{"formula": "diamond cubic Si", "sg": "Fd-3m", "case": "interstitial H next to interstitial O, in its lowest form at each charge", "xc": "DD-r2SCAN", "charge-state +1 relaxation volume, Fermi level pinned to the valence band edge [Å^3]": 16.9, "relaxation volume in charge state +1 with the Fermi level at the conduction band minimum [Å^3]": 14.1, "lowest (most negative or least positive) strain derivative of the formation energy among defect orientations, (001) biaxial tension, charge state +1, Fermi level at the valence band maximum [meV/%]": -135, "upper bound over defect orientations of the formation energy change per unit tensile biaxial strain in the (001) plane, charge +1, Fermi level at VBM [meV/%]": -125, "dE_f/dε for uniaxial stress ∥ [110] (ε > 0 in tension, q = +1, E_F = E_VBM, min. over orientations) [meV/%]": -105, "strain coefficient of the formation energy (tension positive) for uniaxial loading along [110] with free lateral relaxation, most positive over orientations, charge +1, Fermi level at E_V [meV/%]": -12}
{"formula": "wurtzite aluminum nitride", "case": "antisite Al on the N sublattice, ground-state configuration in each charge state", "xc": "r²SCAN", "remark": "not checked against measurements", "relaxation volume ΔV_rel of the 0 charge state [Å^3]": 20.4, "rate of change of formation energy with (001) in-plane biaxial tensile strain at charge 0 [meV/%]": -317, "strain coefficient of the formation energy for uniaxial stress along [100], tension positive, charge state q = 0 [meV/%]": -113}